Simulation summary

revPBE predicts that AlB2-type zirconium diboride has a bulk modulus B0 of 232 GPa. Experiment gives it a bulk modulus of 218 GPa.

vdW-DF3-opt2 predicts that Fe2CoGa (F-43m) has an E_form of -0.14 eV atom⁻¹.

vdW-DF3-opt2 predicts that Cu2MnIn (Fm-3m) has a local spin moment on Mn of 3.55 μB.

HSE06 predicts that pyrophanite (manganese titanate) (R-3) has a calculated bandgap energy of 3.70 eV.